Computed values

Mg3AlGaO6 (R3m); r2SCAN meta-GGA; length of lattice vector a: 3.178 Å; unit-cell edge length c: 40.70 Å; ρ_calc: 3.716 g cm⁻³; ⟨d_NN⟩: 1.936 Å
NiBiTe (Pmn21); BEEF-vdW; volume per atom: 24.4 A^3/atom
KTlS2 (P-6m2); DFT (PBEsol); Θ_D (elastic): 152.4 K
LaYCu2S4 (P-3m1), under biaxial strain of +1.5% in the (11-20) plane; PET-OMat-S+D3(BJ) (machine-learned potential); volume per atom: 27.0 A^3/atom
Al2GeTe (I-42d); PET-MAD-S 1.6 (machine-learned potential); volume per atom: 26.5 A^3/atom
Pb4Cd2Se5Te (P-3m1), under biaxial strain of +1.5% in the (0001) plane; r2SCAN meta-GGA; volume per atom: 28.5 A^3/atom
AgTi4 (I4/mmm), using the AgAl4 cell parameters; HSE06 hybrid DFT; lowest optical-branch frequency at the BZ center (negative for an imaginary mode): 108.2 cm⁻¹
Au3Ag4 (Immm), +3.6% [010] uniaxial strain, lateral dimensions fixed; MACE-MPA-0 (machine-learned potential); lowest optical-branch frequency at the BZ center (negative for an imaginary mode): 27.21 cm⁻¹